Computed values

Calculations on the reaction O-[C3H9Si]* + TaCl5 → O-TaCl4* + [C3H9Si]Cl at a full inhibitor layer of (dimethylamino)trimethylsilane (bound by SiMe3(NMe2) + H* → SiC3H9* + C2H7N; 2.8 per nm²) on amorphous SiO2 film surface with an areal OH density of 4.1/nm² (1.45 nm² periodic slab, gas held at 10 Pa) with transition-state theory on r²SCAN+rVV10 (remark: not checked against measurements; an unconfirmed saddle; one patch of a glass that a learned potential made; the slab has a lower form; with estimated vibrations) yield a log10 of the net rate per site in s⁻¹ at 250 °C, for this reaction in the absence of competing ones of -9.6, a log10 of the net rate per site in s⁻¹ at 400 °C, for this reaction in the absence of competing ones of -7.1 and a log10 of the net rate per site in s⁻¹ at 550 °C, for this reaction in the absence of competing ones of -5.5.